Calculated properties

At the r2SCAN meta-GGA level, CuSc2NpO8 (C2/m) (remark: Its Cu is formally divalent, but has no moment here. Opposed spins weren't tried, and may lie lower and have a far wider gap, so this state and its values may be false) shows an energy above the ground-state hull of 109 meV atom⁻¹, a cohesive energy E_c of 5.90 eV/atom, a mass density of 5.87 g/cm³ and a formation energy per atom including spin-orbit coupling of -2.681 eV/atom. At the r2SCAN meta-GGA level, TiV4Mo5 (P4/mmm) shows a worst-axis resistivity scaling figure of merit ρ_0 × λ of 8.80 ×10⁻¹⁶ Ω m². At the HSE06 hybrid DFT level, Pb2SmAl3O8 (Pn-3m) (remark: 4f levels left out) shows a calculated minimum direct energy gap of 4.38 eV. At the r2SCAN+U level, MgNiPuO6 (C2/c) shows an average net Bader charge per Mg atom of 1.78 e, an average net Bader charge per Ni atom of 1.45 e, an average net Bader charge per Pu atom of 2.75 e and an average net Bader charge per O atom of -1.00 e. According to HSE06 hybrid DFT, CrSnGeO6 (P4_2nm) has a size of the largest magnetic moment inside any chromium atomic sphere of 1.74 Bohr magnetons. According to r2SCAN meta-GGA, TaMoGaC (P-6m2) has an average net Bader charge per Ta atom of 1.36 e, an average net Bader charge per Mo atom of 0.88 e, an average net Bader charge per Ga atom of -0.49 e and an average net Bader charge per C atom of -1.75 e. According to r2SCAN meta-GGA, Ba3In2MoO9 (Immm) has an avg. Bader vol. (Ba) of 22.3 Å³, an avg. Bader vol. (In) of 11.1 Å³, an avg. Bader vol. (Mo) of 8.3 Å³ and an avg. Bader vol. (O) of 13.2 Å³. At the r2SCAN+U shifted to the HSE06 gap level, KNi4(PO4)3 (Pnnm) shows a long-wavelength refractive index of 1.70, a high-frequency dielectric constant of 2.91, a refractive index at 589 nm of 1.72, a Δn(λ → ∞) of 0.017, a Δn at 589 nm of 0.019 and a V-number of 49. At the r2SCAN meta-GGA level, MnPt6In (P4/mmm) shows a mean imaginary dielectric constant ε₂ due to interband transitions at wavelengths of 800 to 2500 nm of 38. According to r2SCAN meta-GGA, HfPdSi (Pnma) has a bulk modulus B_0 of 181 GPa. At the r2SCAN meta-GGA level, Cu5SiSb (P4/mmm) shows a N(E_F) of 0.23 per eV per atom. At the r2SCAN meta-GGA level, Tl6Si2O7 (P-3) shows a ΔH_f of -1.7 eV/atom. At the r2SCAN + SOC level, Rb2Mg2S3 (C2/m) shows a valence-band spin splitting of 0.00 meV, a valence-band linear Rashba/Dresselhaus spin-splitting coefficient of 0.00 eV Å, a spin-splitting energy ΔE (CB) of 0.00 meV and a conduction-band spin-splitting coefficient α of 0.00 eV Å. According to r2SCAN meta-GGA, Sc2Zr2Zn (I4/mmm) has a bulk modulus B_0 of 78 GPa. At the r2SCAN+rVV10 level, Na3CeU2Se6 (C2/m) shows a ΔH_f of -1.7 eV/atom. At the r2SCAN+rVV10 level, C2H4N4O3S (P2_1/c) shows a calculated VBM–CBM gap of 3.4 eV.